- trigonal MnNiAsO₆ (P3̄1c, No. 163): r2SCAN+U site moments (Ni) 1.79 μB, site moments (Mn) -2.51 μB, site moments (O) 0.17 μB
- cubic GaBa₃O (Pm3̄m, No. 221): r2SCAN+rVV10 site moments (Ga) 0.32 μB
- tetragonal ZnAu₂Ba₅ (I4/mcm, No. 140): DFT (r2SCAN) site moments (Zn) 0.23 μB
- monoclinic AmFr₅O₆ (C2/m, No. 12): DFT (r2SCAN) site moments (Am) 2.49 μB
- cubic ZrNi₄Cu₃O₁₂ (Im3̄, No. 204): r2SCAN+U site moments (Cu) 0.11 μB, site moments (Ni) 1.22 μB, site moments (O) -0.03 μB
- monoclinic MnCrY₂Si₂C (Cm, No. 8): DFT (r2SCAN) site moments (Cr) -1.85 μB, site moments (Mn) 2.51 μB
- cubic VUF₆ (Fm3̄m, No. 225): r2SCAN+U site moments (U) 1.73 μB, site moments (V) 2.23 μB
- tetragonal NiMgGe (I4/mmm, No. 139): DFT (r2SCAN) site moments (Ni) 0.19 μB